Simulation summary

We ran PBE+D3(BJ) on Hf<sub>2</sub>S<sub>2</sub>SeTe [No. 6] (remark: doubtful) and found that its electronic density of states near the Fermi level (within about 0.2 eV) is 0.099 states/eV per atom.